{"formula": "AsS", "sg": "Pbcn", "case": "Br incorporated on the S sublattice, 8d site (0.13, 0.12, 0.45)", "xc": "DFT-HSE06", "charge-state transition level (+1/0) referenced to the VBM [eV]": 1.05, "charge-state transition level (+1/0) under the CBM [eV]": 0.15}
{"formula": "2H-SnS2", "case": "vacant Sn site", "xc": "r2SCAN+rVV10 with HSE06 band edges", "charge-state transition level (+2/0) referenced to the VBM [eV]": 1.11, "charge-state transition level (+2/0) under the CBM [eV]": 1.21, "charge-state transition level (0/-2) referenced to the VBM [eV]": 2.11, "charge-state transition level (0/-2) under the CBM [eV]": 0.21}
{"formula": "zinc-blende CdTe", "case": "vacant Te site", "xc": "DD-RSH-CAM", "remark": "further charges may be stable", "charge-state transition level (+2/0) referenced to the VBM [eV]": 1.14, "charge-state transition level (+2/0) under the CBM [eV]": 0.83}
{"formula": "KBi4F13", "sg": "I-4", "case": "K vacancy", "xc": "r2SCAN with HSE06 band edges", "remark": "further charges may be stable", "charge-state transition level (0/-1) referenced to the VBM [eV]": 1.25, "charge-state transition level (0/-1) under the CBM [eV]": 5.35}
{"formula": "pectolite (NaCa2Si3O9H)", "case": "Li incorporated on the Ca sublattice, 2i site at (0.36, 0.42, 0.15)", "xc": "DFT-HSE06", "remark": "further charges may be stable", "charge-state transition level (0/-1) referenced to the VBM [eV]": 1.13, "charge-state transition level (0/-1) under the CBM [eV]": 5.63}
{"formula": "Ta2CdBa3O9", "sg": "P-3m1", "case": "Li incorporated on the Cd sublattice", "xc": "DFT-HSE06", "charge-state transition level (+1/-1) referenced to the VBM [eV]": 0.96, "charge-state transition level (+1/-1) under the CBM [eV]": 4.14}
{"formula": "NbLaCa2O6", "sg": "Pc", "case": "Zr incorporated on the La sublattice", "xc": "r2SCAN with HSE06 band edges", "remark": "further charges may be stable", "charge-state transition level (+1/0) referenced to the VBM [eV]": 4.16, "charge-state transition level (+1/0) under the CBM [eV]": 0.94}
{"formula": "Cd5TeS4", "sg": "I-4m2", "case": "vacant S site, Wyckoff position 4f (0, 0.5, 0.64)", "xc": "r2SCAN+rVV10 with HSE06 band edges", "charge-state transition level (+2/0) referenced to the VBM [eV]": 0.51, "charge-state transition level (+2/0) under the CBM [eV]": 0.87}
{"formula": "Hg3MgS4", "sg": "P-43m", "case": "vacant S site", "xc": "r2SCAN+rVV10 with HSE06 band edges", "charge-state transition level (+2/0) referenced to the VBM [eV]": 0.92, "charge-state transition level (+2/0) under the CBM [eV]": 0.44}
{"formula": "NH4CsF2", "sg": "Pnma", "case": "antisite F on the N sublattice", "xc": "DFT-HSE06", "remark": "further charges may be stable", "charge-state transition level (+2/0) referenced to the VBM [eV]": 4.45, "charge-state transition level (+2/0) under the CBM [eV]": 3.27}
{"formula": "rutile TiO2", "case": "Al incorporated on the Ti sublattice", "xc": "DD-RSH-CAM", "charge-state transition level (0/-1) referenced to the VBM [eV]": 1.00, "charge-state transition level (0/-1) under the CBM [eV]": 3.07}
{"formula": "PbNa2I4", "sg": "Cmmm", "case": "I interstitial", "xc": "r2SCAN+rVV10 with HSE06 band edges", "charge-state transition level (+1/0) referenced to the VBM [eV]": 1.28, "charge-state transition level (+1/0) under the CBM [eV]": 2.29, "charge-state transition level (0/-1) referenced to the VBM [eV]": 2.19, "charge-state transition level (0/-1) under the CBM [eV]": 1.38}